Computed values

| crystal | system | functional | remark | ΔE relative to the polar phase [meV per 8-atom cell] |
|---|---|---|---|---|
| 1L-NbOI2 (NbOI2-type) | +1% biaxial strain, the two metals of the cell moved opposite ways, lattice of the polar form | DFT (PBEsol) | not checked against measurements | 2.29 |
| an NbOI2-type monolayer of TiOCl2 | in a form with the cell's two metals shifted opposite ways, on the polar form's lattice | DFT (PBEsol) | not checked against measurements | 2.68 |